Simulation summary

Sb2AsPO8, sheet; LDA (remark: doubtful); ionization potential (IP) 6.9 eV
rhombohedral CNNaO(11-20) (R3m, no. 160), thickness t = 8.6 Å; LDA; ionization potential (IP) 6.3 eV
rhombohedral ordered AlP0.5As0.5(11-20) (R3m, no. 160), thickness t = 13.8 Å; LDA; ionization potential (IP) 5.6 eV
orthorhombic Br2O2W (Pmma, no. 51), two-dimensional (2D) nanosheet, thickness 1 layer; LDA; ionization potential (IP) 7.0 eV